First-principles data

Formula; Symmetry; Case; Method; Remark; Result
anti-CdI2-type dititanium oxide; -; H_O, 1 in every 9 substituted; r2SCAN+D3(BJ); -; substitutional energy 5.25 eV
Mo-Cr-Pt compound MoCrPt14; P4/mmm; Cr_Pt^0 (site 3 of 5), 32-atom supercell; r2SCAN+rVV10; -; "electronic density of states near the Fermi level (within about 0.4 eV) 1.014 states/eV per atom; near-E_F spin polarization 20.55 %; net spin magnetisation per cell 6.966 μB; largest local magnetic moment (spin contribution) 3.102 μB"
CaNiSi2 (calcium nickel silicide); P63/mmc; (11-20)-oriented surface, 7.7 Å thin film; PBEsol; -; electronic density of states near the Fermi level (within about 0.2 eV) 0.421 states/eV per atom
Ca2Rh3AgO8 (calcium rhodium silver oxide); R3m; v_O^0 (next to 1 Ca, 3 O and 3 Rh), vs. pure elements, 56 atoms/cell; TM; doubtful: it includes the strain energy of another functional's geometry; ΔE_f 3.22 eV